Computed values

Within PET-OMat-S+D3(BJ) (machine-learned potential), Zn4Si4Bi6SbP [P1] is found to have a Voigt–Reuss–Hill shear modulus of 22.94 GPa, a polycrystalline Young's modulus (Hill) of 59.47 GPa, a highest phonon frequency at q = 0 for the cell used in the calculation of 398.7 1/cm, a mixing energy relative to Zn2Si2Bi3Sb and Zn2Si2Bi3P in the C2 structure of 7.599 meV/atom, a polycrystalline Poisson's ratio ν (Hill average) of 0.296 and a polycrystalline P-wave velocity of 3.485 km s⁻¹.
Within HSE06+D3(BJ), selenium-site antimony (Sb(Se)) in 1T-VSe2 (site fraction 1/18) (remark: doubtful) is found to have a total spin moment per cell of 5.787 μ_B and a largest single-site spin moment (m_max) of 1.716 μ_B.
Within r2SCAN+D3(BJ), a sheet of Ca2CdI6 [C2/m] (2 layers) is found to have a cleaving energy of 0.2 J m⁻².
Within HSE06 hybrid DFT, a neutral missing arsenic atom (V(As)) (site 3 of 3) in Ga7P2As3Sb2 [P1, triclinic] (28-atom simulation cell) (remark: doubtful) is found to have a total spin moment per cell of 0.000 μ_B and a largest single-site spin moment (m_max) of 0.000 μ_B.
the tungsten boride WB2 [R-3m, rhombohedral] was studied in HSE06 hybrid DFT, where its electronic density of states near the Fermi level (within about 0.2 eV) equals 0.100 states/eV per atom.
Within r2SCAN meta-GGA, a (010)-oriented surface of yttrium palladium sulfide Y7Pd2S2 [Imm2, orthorhombic] (7.4 Å slab) is found to have a surface formation energy of 1.4 J m⁻².
HfZr3S6Se2 [Cm, monoclinic] was studied in rVV10, where its calculated maximum bandgap in the neighbourhood of the Fermi energy equals 0.462 eV and its calculated electronic gap between occupied and empty levels equals 0.462 eV.
A neutral missing molybdenum atom (V(Mo)) (next to 5 S and 1 Te) in a sheet of Mo4S5Se2Te (36-atom simulation cell) was studied in HSE06 hybrid DFT (remark: doubtful: the run may have ended in a false, metastable or unconverged electronic or spin state), where its electron affinity equals 4.9 eV.
Within optB88-vdW, a neutral hydrogen interstitial defect (H(i)) in lanthanum germanide La4Ge3 [I-43d, cubic] (28-atom simulation cell, La-rich chemical potentials) (remark: doubtful: it includes the strain energy of another functional's geometry) is found to have a formation energy of -0.3 eV.
A (111)-oriented slab of intermetallic YbPb3 (thickness ≈ 8 Å, Sn substituted for the outermost Pb) was studied in DFT-LDA (remark: 4f levels left out), where its calculated bandgap energy equals 0.0 eV.
Within r2SCAN+SOC, a (100)-oriented surface of barium titanium selenide Ba2TiSe4 [I4/mmm, tetragonal] (12.3 Å slab) (remark: doubtful: the gap is so narrow that the bands may be crossed or inverted) is found to have a calculated Eg^dir of 0.385 eV.
Within r2SCAN meta-GGA, a neutral platinum-on-niobium antisite (Pt(Nb)) (site 2 of 6) in intermetallic Nb14RuPt [Cmmm, orthorhombic] (32-atom simulation cell) is found to have an electronic density of states near the Fermi level (within about 0.4 eV) of 0.795 states/eV per atom.
Within DFT (PBEsol), cadmium-site magnesium (Mg(Cd)) in cadmium arsenide CdAs2 [I4122, tetragonal] (site fraction 1/8) is found to have an energy of substitution of -0.8 eV.
Within HSE06 hybrid DFT, a (110)-oriented slab of intermetallic MnFe3PtPd (about 8 Å thick, orientation given in the ordered crystal's axes, with nickel in place of the outermost manganese) is found to have a magnetization M of 2.1 μ_B/atom.
the indium iodide InI2 [Pnna, orthorhombic] was studied in AM05, where its calculated Eg^dir equals 2.056 eV.
Zirconium-site scandium (Sc(Zr)) in intermetallic ZrNbV4 [F-43m, cubic] (site fraction 1/4) was studied in mBEEF, where its energy of substitution equals 0.8 eV.
A neutral Mo vacancy (next to 2 S) in WMo3S4Te4 [Pmm2] (24-atom cell) was studied in HSE06 hybrid DFT, where its calculated electronic gap between occupied and empty levels equals 0.000 eV.
A neutral Ba vacancy (4-fold site) in Ba5Mg4In4 [P-1] (26-atom cell) was studied in r2SCAN meta-GGA, where its average outward displacement of the defect's nearest neighbors equals 0.355 Å and its maximum change in position of a host atom equals 0.424 Å.
the thallium manganese tin chloride Tl2MnSnCl6 [R-3, rhombohedral] was studied in r2SCAN meta-GGA (remark: not the ground state), where its cell volume per atom equals 29 Å³ per atom.
Within MS-B86bl, zirconium-site tantalum (Ta(Zr)) in ZrBr2I2 [P-1, triclinic] (site fraction 1/6) is found to have a total spin moment per cell of 0.998 μ_B and a largest single-site spin moment (m_max) of 0.705 μ_B.
A neutral missing bismuth atom (V(Bi)) in intermetallic Zr10Ga3Bi3 [P-62m, hexagonal] (vs. pure elements, 32 atoms/cell) was studied in r2SCAN meta-GGA, where its formation energy equals 3.3 eV.
Scandium-site manganese (Mn(Sc)) in scandium indium aluminum oxide ScIn2AlO6 [C2/m, monoclinic] (site fraction 1/4) was studied in r2SCAN+rVV10, where its total spin moment per cell equals 4 μ_B and its largest single-site spin moment (m_max) equals 3.459 μ_B.
the cesium osmium chloride Cs2OsCl6 [Fm-3m, cubic] was studied in AM05 (remark: doubtful: it includes the strain energy of another functional's geometry), where its enthalpy of formation equals -1.4 eV per atom.
the yttrium nitride Y3N2 [R-3m, rhombohedral] was studied in r2SCAN meta-GGA, where its enthalpy of formation equals -1.5 eV per atom.